Calculated properties

At the N12 level, a C_N center in rhombohedral ZrNb2N3 (space group #155) (4.17% C) shows a mean density of states in a window of roughly ±0.4 eV centred on EF of 0.356 states/eV per atom.
At the r²SCAN level, a neutral Sc vacancy (14-fold site) in Mg5Sc3 (space group Cmmm) (32-atom cell) shows a mean density of states in a window of roughly ±0.4 eV centred on EF of 0.824 states/eV per atom.